Computed values

ScInAl (P-6m2), (11-20) surface, 9.3 Å film by r2SCAN → computed band gap 0.00 eV
strontium cobalt tungsten oxide (Sr2CoWO6) (#87), (100) slab, 5.5 Å film by r2SCAN+rVV10 (remark: not the ground state) → computed band gap 1.41 eV
Zr2Co2Al (Immm) by HSE06 → computed band gap 0.00 eV
BiSbSSe2 (P2/m) by MS1 → computed band gap 0.25 eV
niobium chromium tin germanide (NbCr6Sn5Ge) (#187) by TM → computed band gap 0.00 eV
Ag2 Cu1 In1 Se4 Ti1 (#111) by LDA → computed band gap 1.06 eV
Y2CoRh3B4C2 (C222) by r2SCAN → computed band gap 0.00 eV
La1 O6 Sb1 Sn1 (#149) by HSE06 → computed band gap 5.01 eV
zinc-blende AlAs by PBEsol → computed band gap 1.34 eV; vs experimental value: band gap = 2.2 eV (zinc blende, 300 K)
Mg2Tl intermetallic (#189), (10-10) slab, 14.1 Å film by HSEsol → computed band gap 0.00 eV
Al1 Ge1 O3 (#162), (10-10) slab, 16.8 Å film by r2SCAN → computed band gap 3.81 eV
TiIn2 (Cmmm), (100) surface, 8.5 Å film by HSEsol+SOC → computed band gap 0.00 eV
zirconium vanadium carbide (ZrV3C4) (#166), (11-20) slab, 7.5 Å film by HSE12s → computed band gap 0.00 eV
Mg3RhCu2 intermetallic (#164) by HSE06 → computed band gap 0.00 eV
lithium cadmium nitride (Li4CdN2) (#12) by vdW-DF-C09 → computed band gap 0.62 eV
hafnium tin oxide (HfSnO4) (#141) by HSE06 → computed band gap 4.31 eV
TaRh4Al5 intermetallic (#123), (110) slab, 4.2 Å film by optB88-vdW → computed band gap 0.00 eV
Zn5SeTe4 (I-4m2), (100) surface, 6.4 Å film by HISS → computed band gap 2.64 eV
Sc3RhGa3Si2 (P-62m), (10-10) surface, 17.0 Å film by HSE06 → computed band gap 0.00 eV
scandium niobium boride (ScNb2B4) (#71) by HISS → computed band gap 0.00 eV
Sc4FeBi intermetallic (#15), (001) slab, 10.3 Å film by HSE06 → computed band gap 0.00 eV
nickel platinum silicide (NiPt3Si4) (#6) by r2SCAN → computed band gap 0.00 eV
magnesium oxide (MgO) (#186), (10-10) slab, 11.3 Å film by HSE06 → computed band gap 3.36 eV; vs experimental value: bulk MgO (Fm-3m): band gap = 7.7 eV (direct, optical)
ordered AlP0.4As0.6 (#44) by mBEEF → computed band gap 1.92 eV